D022 Al3V (space group I4/mmm), (100) top surface, current in that plane and perpendicular to [010], single crystal with fully diffuse surfaces, D022 structure by r²SCAN + a Boltzmann size-effect model (remark: not checked against measurements; its bulk resistivity comes from a calculation that missed its lab check) -> thin-film resistivity at 295 K (5 nm thick) 86.7 μΩ cm, thin-film resistivity at 295 K (10 nm thick) 63.0 μΩ cm, thin-film resistivity at 295 K (20 nm thick) 48.2 μΩ cm